DFT results

| formula | symmetry | case | method | remark | result |
|---|---|---|---|---|---|
| TiGeO4 | I-4m2 | (100) surface, 5.6 Å film | hybrid DFT (HSE06) | - | average nearest-neighbor distance 1.812 angstrom; distance between the top and bottom atomic planes of the slab 4.474 angstrom; closest atom–atom distance 1.741 angstrom |
| hexagonal PtNi2Cu3 (11-20) | P-6m2, no. 187 | 5.2 Å film | HISS | doubtful | WF 4.5 eV |
| rhombohedral Nb7Pt | R-3m, no. 166 | - | r2SCAN+SOC | - | density of states within about 0.4 eV of the Fermi energy 0.771 states/eV per atom |
| TaMo2N3 | P-31m | neutral N vacancy, 36-atom cell, from the pure elements | r2SCAN+SOC | - | formation enthalpy 2.3 eV |
| orthorhombic V11Fe (001) | Immm, no. 71 | 6.2 Å film | SevenNet-l3i5 (machine-learned potential) | - | E_surf 2.5 J/m^2 |
| rhombohedral TaNb3S8 | R-3m, no. 166 | - | HSE06+D3(BJ) | doubtful: it includes the strain energy of another functional's geometry | formation energy -1.2 eV atom⁻¹ |
| hexagonal ScZrSnC (11-20) | P-6m2, no. 187 | 8.3 Å film | PET-OMAD-S (machine-learned potential) | - | E_surf 1.8 J/m^2 |
| triclinic copper tungstate (110) | - | 10.3 Å film | HISS | not the ground state | magnetization M 0.2 μB/atom |
| Zr2Ni4InGa | P-3m1 | - | DFT (PBEsol) | - | density of states within about 0.2 eV of the Fermi energy 0.645 states/eV per atom |
| tetragonal ScVIr6 | P4/mmm, no. 123 | - | DFT (r2SCAN) | - | calculated band gap Eg 0.0 eV |
| SrBiF5 | C2/c | - | DFT (PBEsol) | - | mean atomic volume 14 Å^3/atom |
| 1T-niobium disulfide | P-3m1, no. 164 | As_S defect, 1 in 18 | r2SCAN+D3(BJ)-ATM | - | density of states within about 0.4 eV of the Fermi energy 0.517 states/eV per atom |
| monoclinic In3Al2P2N2As | Pm, no. 6 | - | PET-OMAD-S (machine-learned potential) | - | longitudinal wave velocity of the polycrystalline aggregate 5.329 km s⁻¹; vt (polycrystal) 2.753 km s⁻¹; elastic-constant Debye temperature TD 341.7 K |
| trigonal Li2BaSrBi2 | P-3m1, no. 164 | - | DFT (r2SCAN) | - | electron effective mass m* 0.37 m0 |
| CoNiCuSi | F-43m | Ir substituting for Co, 1 in 8 | HISS | - | density of states within about 0.4 eV of the Fermi energy 0.247 states/eV per atom; spin polarization around the Fermi energy -18.11 % |
| tetragonal SrScIn (100) | P4/nmm, no. 129 | 4.9 Å film | DFT (r2SCAN) | - | E_vac − E_VBM 2.5 eV |
| orthorhombic TiSnS3Se (110) | Imm2, no. 44 | 5.0 Å film | optB88-vdW | doubtful: it includes the strain energy of another functional's geometry | E_surf 0.4 J/m^2 |
| Ag6ZnGa5 | C2/m | (010) surface, 8.7 Å film | GAM | - | WF 4.1 eV |
| orthorhombic Si5GeSn4 | Imm2, no. 44 | Sn_Si[0] defect (site 5 of 5), 30-atom cell | GW (G₀W₀@r2SCAN) | - | calculated largest spacing between adjacent energy levels near the Fermi level 0.597 eV; calculated energy of the lowest unoccupied state relative to the highest occupied state 0.597 eV |
| HfZr3P4 | P3m1 | neutral P vacancy (site 2 of 4), 32-atom cell, from the pure elements | PET-OMAD-S (machine-learned potential) | - | formation enthalpy 3.6 eV |
| cubic Ti3Ge | Pm-3n, no. 223 | Ga_Ge defect, 1 in 8 | hybrid DFT (HSE06) | - | substitution energy 0.4 eV |
| AsP3 | Cm | - | r2SCAN+D3(BJ) | - | density of states within about 0.2 eV of the Fermi energy 0.057 states/eV per atom |
| SrRh2B2 | Fddd | O substituting for B, 1 in 12 | DFT (r2SCAN) | - | unit cell dimension a 6.132 angstrom; b lattice parameter 9.471 angstrom; cell parameter along the c axis 10.46 angstrom; avg. dopant–NN distance (4 neighbors) 2.284 angstrom; ΔV_atom/V_atom 0.648 % |
| monoclinic Sc3Zn9Al2 | C2/m, no. 12 | Nb_Sc defect (12-fold site), 1 in 6 | DFT (r2SCAN) | - | substitution energy 1.6 eV |